Computed values

LDA gives TaW₃S₈ (Pmm2) ((010) biaxial strain, ε∥ = -3%, ε⊥ = 0) a N(E) within ~0.4 eV of EF of 0.270 states/eV per atom.
LDA gives Se5S (P1) (-1% uniaxial strain along [001]) an atomic volume of 22.5 Å³/atom.